Simulation summary

| Crystal | System | Theory | Remark | Result |
|---|---|---|---|---|
| amorphous SiO$_{2}$ surface bearing 4.1 OH groups per nm² | HfCl4 adsorbed on a full inhibitor layer of (3-aminopropyl)triethoxysilane (bound by APTES + H* → SiC7H18NO2* + C2H6O; 1.4 per nm²), less one molecule per cell,, surface cell area 1.45 nm² | r2SCAN+rVV10 | one patch of a glass that a learned potential made; the slab has a lower form | shortest adsorbate–surface Cl–H distance (Cl of the adsorbate, H of the surface) 2.13 angstrom; shortest adsorbate–surface Hf–O distance (Hf of the adsorbate, O of the surface) 2.31 angstrom; nearest-neighbor distance from the molecule's Hf to inhibitor N 2.36 angstrom; height of the precursor Hf atom above the topmost heavy atom of the undisturbed layer -1.7 angstrom; net Bader charge of the adsorbed molecule -0.09 e |
| a-Si$_{3}$N$_{4}$ with 4.3 NH$_{2}$/nm² and 4.3 NH/nm² | HfCl4 adsorbed on a full inhibitor layer of 2,2,6,6-tetramethyl-3,5-heptanedione (enol) (bound by Hthd + NH2* → C11H19O2* + NH3; 1.7 per nm²), less one molecule per cell,, surface cell area 1.16 nm² | r2SCAN+rVV10 | one patch of a glass that a learned potential made; the reference layer relaxed to a lower form; the slab has a lower form | shortest adsorbate–surface Cl–H distance (Cl of the adsorbate, H of the surface) 2.51 angstrom; shortest adsorbate–surface Hf–N distance (Hf of the adsorbate, N of the surface) 2.34 angstrom; height of the precursor Hf atom above the topmost heavy atom of the undisturbed layer -3.0 angstrom; net Bader charge of the adsorbed molecule -0.17 e |
| amorphous Al$_{2}$O$_{3}$ surface bearing 7.2 OH groups per nm² | MoCl5 adsorbed on a full inhibitor layer of methanesulfonic acid (bound by MeSO3H + OH* → CH3SO3* + H2O; 3.6 per nm²), less one molecule per cell,, surface cell area 1.11 nm² | r2SCAN+rVV10 | one patch of a glass that a learned potential made; the adsorbed precursor has a lower state, perhaps behind a barrier; the slab has a lower form | shortest adsorbate–surface Cl–H distance (Cl of the adsorbate, H of the surface) 2.33 angstrom; nearest-neighbor distance from the molecule's Mo to inhibitor O 2.20 angstrom; height of the precursor Mo atom above the topmost heavy atom of the undisturbed layer -0.4 angstrom; net Bader charge of the adsorbed molecule -0.09 e |